At the HSE06 level, substitutional C on the O site (C(O)) in ordered Hf0.5Zr0.5O2 in Pc (on the O site with 1 Hf + 2 Zr neighbours at a mean 2.11 Å, net spin 0 μB at charge 0 and 1 μB at charge -1, in a metastable form at charge -1) (remark: one charge is never the lowest (negative U)) shows a total mass-weighted distortion ΔQ (0/-1) of 5.62 amu^½ Å and a max. atomic displacement, 0/-1 of 0.65 Å.